Computed values

Q: What does DFT-PBEsol give for HfGeSi$_4$Sb$_8$ in I$\bar{4}$?
A: The E$_f$ is 0.24 eV atom⁻¹.

Task: estimate the LAK result for Mg$_3$Hf$_2$O$_7$ in Cmc2$_1$ (remark: doubtful: it includes the strain energy of another functional's geometry).
Answer: E$_f$ -3.39 eV atom⁻¹

Task: estimate the DFT-PBE result for Mn$_2$Au in I4/mmm (remark: not the ground state).
Answer: E$_f$ 0.17 eV atom⁻¹

Task: estimate the DFT (r2SCAN) result for Ta$_2$NbCN$_2$ in Pm (remark: doubtful: it includes the strain energy of another functional's geometry).
Answer: E$_f$ -1.00 eV atom⁻¹